HSE06 on r2SCAN+rVV10 geometries predicts that monolayer MoSe2 on a polar monolayer of α-In2Se3-type In2S3 (2×2 on √3×√3 cells, rotated by 30°, the polar layer strained to fit, the polar layer's dipole towards MoSe2, which lies on its fourfold side) (remark: not checked against measurements) has a calculated energy band gap of 1.93 eV.
HSE06 predicts that Ca and Ti co-doped wurtzite GaN (16.7% and 16.7% of cation sites, respectively) (zero pressure, one Ga32Ca8Ti8N48 SQS) (remark: this method missed its lab check) has a calculated energy band gap (counting any defect levels) of 2.71 eV.
HSE06 predicts that Y-doped monoclinic Hf0.25Zr0.75O2 (P21/c) with Y on 12.5% of cation sites and charge-compensating vacancies on 3.12% of O sites (zero pressure, one Zr21Hf7Y4O62 SQS) (remark: not checked against measurements) has a calculated energy band gap (counting any defect levels) of 5.19 eV.
HSE06 on r2SCAN+rVV10 geometries gives polar orthorhombic (Pca21) HfO2 with Lu on 3.12% of the cation sites and Ta on 3.12% of the cation sites (stress-free, one quasi-random Hf30LuTaO64 cell) (remark: not checked against measurements) a calculated energy band gap (counting any defect levels) of 5.36 eV.
DD-PBE0 on r2SCAN+rVV10 geometries gives the 8-formula-unit anatase TiO2 cell containing 2 Ta_Ti and 2 N_O (relaxed to zero stress, lowest-energy configuration sampled, SG P2221) (remark: not checked against measurements) a calculated energy band gap of 2.28 eV.
r2SCAN+rVV10 predicts that perovskite SrZrO3 ((001) film at 0% biaxial strain, space group Pnma) (remark: not checked against measurements) has a calculated energy band gap of 4.29 eV.
DD-PBE0 on r2SCAN+rVV10 geometries predicts that Ruddlesden-Popper Sr2TiO4 with 1 Ti replaced by Zr per 4 formula units (space group P4/m, zero stress) (remark: not checked against measurements) has a calculated energy band gap of 3.91 eV.
HSE06 on r2SCAN+rVV10 geometries gives α-PbO2-type TiO2 co-doped with 1 Sr on Ti sites and 2 F on O sites in 16 formula units (relaxed to zero stress, lowest-energy configuration sampled, SG C2) (remark: not checked against measurements; the α-PbO2-type cell is partly reconstructed; the α-PbO2-type cell's phonons weren't tested) a calculated energy band gap of 4.27 eV.
DD-PBE0 on r2SCAN+rVV10 geometries gives Y-doped CaTiO3 perovskite with 1 Y on Ti sites and 1 interstitial hydrogen per 8 f.u. (relaxed to zero stress, lowest-energy configuration sampled, SG P1) (remark: not checked against measurements) a calculated energy band gap of 4.28 eV.
DD-PBE0 on r2SCAN+rVV10 geometries predicts that Ca-alloyed SrTiO3 perovskite with 4 Ca on the Sr sublattice per 8 formula units (one quasi-random cell, (001) film at 0% biaxial strain, space group Pm) (remark: not checked against measurements; for one orientation of the dopants) has a calculated energy band gap of 3.57 eV.
PBEsol predicts that zinc blende AlN with Sr on 16.7% of the cation sites and Sn on 16.7% of the cation sites (stress-free, one quasi-random Al32Sr8Sn8N48 cell) (remark: the same calculation in HSE06 missed its lab check) has a calculated energy band gap (counting any defect levels) of 0.69 eV.
r2SCAN+rVV10 gives a 5-layer stack of WSe2 in AbA CaC BcB CaC AcA stacking (stacking order: bottom → top, anions: uppercase) (remark: not checked against measurements) a calculated energy band gap of 1.25 eV.